Formula & Space group & Theory & Average v$_{F}$ [10⁵ m/s] \\
\hline
cubic Sn & #221 & PBEsol & 13.44 \\